rSCAN run on tetragonal Y4CNO2 (I4/mmm), neutral Y vacancy (V_Y) (next to 1 C, 1 N and 4 O), 32 atoms/cell finished: near-Fermi-level density of states (DOS, window half-width ≈ 0.4 eV) = 0.109 states/eV per atom
r2SCAN meta-GGA run on monoclinic V2Ti3N4(110) surface (C2/m), 11.1-Å-thick slab finished: calculated band gap E_g = 0.00 eV
OFR2 run on tetragonal SnHf2Sb3 (P-4m2), neutral C interstitial (C_i), relative to the pure elements, supercell of 24 atoms (remark: doubtful: it includes the strain energy of another functional's geometry) finished: energy of formation = 1.25 eV
r2SCAN+SOC run on monoclinic InLa3Mg2 (C2/m), Ge-for-In substitution (Ge_In), substitution level 1/4 finished: near-Fermi-level density of states (DOS, window half-width ≈ 0.4 eV) = 0.862 states/eV per atom
DFT (PBEsol) run on K5PdO2I (P4/mmm), Sr substituting for K (14-fold site), 1 in 20 finished: substitutional energy = -0.59 eV
r2SCANh run on monoclinic H2VO3 (C2/c), Ta-for-vanadium substitution (Ta_V), Ta doping level: 25% finished: calculated gap between the highest occupied and lowest unoccupied levels = 0.000 eV, total spin moment per cell = 4 μ_B, largest atomic spin magnetic moment = 1.189 μ_B
DFT (PBEsol) run on trigonal InSb (indium antimonide) (P3m1) finished: lattice parameter a = 4.600 angstrom, cell length c = 7.575 angstrom
HSE06 hybrid DFT run on tetragonal CaKRbH4 (I4mm) finished: calculated band gap E_g = 4.51 eV
HSE12s run on HfV3Ga2N2 (P3m1) finished: near-Fermi-level density of states (DOS, window half-width ≈ 0.4 eV) = 0.471 states/eV per atom
BEEF-vdW run on orthorhombic ordered MgPt2Al1.5Ga0.5 (Pmm2) finished: near-Fermi-level density of states (DOS, window half-width ≈ 0.4 eV) = 0.400 states/eV per atom
HSE06 hybrid DFT run on triclinic Ca3Sr2Ba2(010) surface (P-1), 17.0-Å-thick slab finished: calculated band gap E_g = 0.00 eV
DFT (PBEsol) run on trigonal Al6Cu2NiPt (P3m1), neutral Al vacancy (V_Al) (site 3 of 6), 30 atoms/cell finished: near-Fermi-level density of states (DOS, window half-width ≈ 0.4 eV) = 0.235 states/eV per atom
DFT (PBEsol) run on tetragonal NiCoFe3Mn (P4mm) (remark: doubtful) finished: lattice parameter a = 2.449 angstrom, cell length c = 10.51 angstrom, density ρ = 8.964 g/cm^3, average distance from each atom to its closest neighbor = 2.446 angstrom, shortest interatomic distance d_min = 2.441 angstrom
vdW-DF-cx run on CdTe (P42/mnm) finished: calculated direct band gap = 0.801 eV; vs lab value: CdTe (sphalerite, F-43m): band gap = 1.5 eV (at Γ)
DFT (PBEsol) run on tetragonal Ti2Sr2AsSbOF2 (I4mm), N-for-O substitution (N_O), substitution level 1/4 finished: near-Fermi-level density of states (DOS, window half-width ≈ 0.4 eV) = 0.375 states/eV per atom
HSE12 run on tetragonal InZnLa2(110) surface (P4/mmm), 10.6-Å-thick slab (remark: doubtful: it includes the strain energy of another functional's geometry) finished: γ_surf = 0.85 J/m^2
r2SCAN meta-GGA run on orthorhombic CoMnB2(010) surface (Pmc2_1), 11.9-Å-thick slab finished: magnetic moment = 0.87 μB/atom
HSE06 hybrid DFT run on tetragonal Mo3Nb (P4/mmm), Hf-for-Nb substitution (Hf_Nb), substitution level 1/8 finished: near-Fermi-level density of states (DOS, window half-width ≈ 0.4 eV) = 0.430 states/eV per atom
r2SCAN+SOC run on tetragonal Al4ZnAg3Ba2 (P-4m2), neutral Al vacancy (V_Al) (site 1 of 3), 30 atoms/cell finished: near-Fermi-level density of states (DOS, window half-width ≈ 0.4 eV) = 0.565 states/eV per atom
WC run on Rh5Cu (P4/mmm), (101) surface, 10.4 Å film finished: near-Fermi-level density of states (DOS, window half-width ≈ 0.2 eV) = 1.478 states/eV per atom
HSE06 hybrid DFT run on trigonal AlCo2Si2 (P-3m1), Zn-for-Al substitution (Zn_Al), substitution level 1/9 finished: near-Fermi-level density of states (DOS, window half-width ≈ 0.4 eV) = 0.256 states/eV per atom
MACE-MPA-0 (machine-learned potential) run on monoclinic BiBa2As5 (Cm) finished: Voigt–Reuss–Hill shear modulus = 15.84 GPa, Hill-averaged Young's modulus = 40.79 GPa, ω_max(Γ) of the simulation cell = 195.3 cm^-1, enthalpy of mixing ΔH_mix from the C2/m end members BaAs3 and BaBi3 = 3.765 meV atom⁻¹, polycrystalline Poisson's ratio ν (Hill average) = 0.287, longitudinal sound speed in the polycrystalline material = 2.984 km s⁻¹
PBEsol+D3(BJ) run on CaCuBi (Pnma), (010) surface, 6.9 Å film finished: EA = 3.37 eV
DFT (PBEsol) run on Ta2Nb4MoC7 (R-3m) finished: near-Fermi-level density of states (DOS, window half-width ≈ 0.4 eV) = 0.385 states/eV per atom, Voigt–Reuss–Hill shear modulus = 214.1 GPa, Hill-averaged Young's modulus = 528.8 GPa, elastic stiffness coefficient c11 = 600.5 GPa, elastic stiffness coefficient c12 = 180.7 GPa, elastic stiffness coefficient c13 = 216.3 GPa